1. anatase TiO2 (I41/amd), Al on Ti's site, charge +1, spin 1, about Cs symmetry, nucleus: O with 1 Al at 1.87 Å and 2 Ti at 1.88 to 2.04 Å, 2.65 Å from the atom with the most spin, mean of 2 alike: r²SCAN on HSE06 geometries (remark: a lower, rearranged state exists; in a test radical the isotropic part was over 25% off the all-electron value) isotropic ¹⁷O hyperfine constant A_iso -6.91 MHz, anisotropic part b of the ¹⁷O hyperfine interaction (A∥ = a_iso + 2b) -4.34 MHz
2. α-cristobalite SiO2(101) with 4.9 single silanols per nm², reaction O-Si(OEt)3* + H2O → O-Si(OH)(OEt)2* + EtOH (co-reactant's ligand exchange; following O-H* + Si(OEt)4 → O-Si(OEt)3* + EtOH; the grafted Si is bonded to one O of the surface), 1.63 nm² cell: ωB97M-V//r²SCAN+rVV10 (remark: not checked against measurements) adsorption energy before reaction, E(adsorbed) − E(separated) -0.68 eV, energy of the separated products relative to the separated reactants 0.30 eV, ΔE_rxn from the separated reactants to the separated products, at the most favourable site found 0.15 eV, energy of reaction from isolated reactants to adsorbed products, before any product desorbs -0.08 eV, desorption energy of the gaseous product 0.38 eV
3. tetragonal P42/nmc phase of ZrO2 with Y (3.12% of cation sites) and Ga (3.12% of cation sites), charge-balanced by vacancies on 1.56% of the O sublattice, stress-free, one quasi-random Zr30YGaO63 cell: hybrid DFT (HSE06) (remark: the same calculation in r2SCAN+rVV10 missed its lab check) orientationally averaged static dielectric constant, clamped cell 43.9, lowest eigenvalue of the clamped static dielectric tensor 19.8, intermediate principal static κ at fixed strain 53.5, highest principal component of the static clamped-strain permittivity 58.3
4. Sr–Zr pair (neutral atoms, isolated), lowest electronic state found, spin-unrestricted: scalar-relativistic LDA (remark: unlike r2SCAN's) 2M_S at R = 2 Å 0.00, 2M_S at R = 2.2 Å 0.00